{"compound": "(11-3) Ca2CrNbO6 surface", "space_group": "#14", "method": "r2SCAN", "specific surface energy [J m-2]": 1.5}
{"compound": "(01-18) Sc3Fe7B2 surface", "space_group": "#166", "method": "r2SCAN", "specific surface energy [J m-2]": 2.4}
{"compound": "(110) NaAsS2 surface", "space_group": "#14", "method": "r²SCAN+rVV10", "specific surface energy [J m-2]": 0.3}
{"compound": "(11-22) BaAg2O2 surface", "space_group": "#164", "method": "r2SCAN", "remark": "perhaps lowered by a distortion", "specific surface energy [J m-2]": 0.3}
{"compound": "(113) Ti3Mo3B4 surface", "space_group": "#38", "method": "r2SCAN", "specific surface energy [J m-2]": 3.2}
{"compound": "(311) Mg6SiO8 surface", "space_group": "#225", "method": "r2SCAN", "remark": "may be polar", "specific surface energy [J m-2]": 2.2}
{"compound": "Nb3Al2", "space_group": "P4/mbm", "system": "(100) surface", "method": "r2SCAN", "specific surface energy [J m-2]": 2.4}
{"compound": "YFe2Ga", "space_group": "Pmma", "system": "(001) surface", "method": "r2SCAN", "specific surface energy [J m-2]": 1.0}
{"compound": "tetraboron carbide (B4C)", "space_group": "#8", "system": "(10-1) facet", "method": "r2SCAN", "remark": "may be polar", "specific surface energy [J m-2]": 3.5}
{"compound": "(10-1) Mn13Ge2 surface", "space_group": "#2", "method": "r2SCAN", "specific surface energy [J m-2]": 1.4}
{"compound": "(010) NdMg2FeO6 surface", "space_group": "#7", "method": "r²SCAN+U", "specific surface energy [J m-2]": 1.1}
{"compound": "(20-21) TiCrAs surface", "space_group": "#189", "method": "r2SCAN", "specific surface energy [J m-2]": 1.4}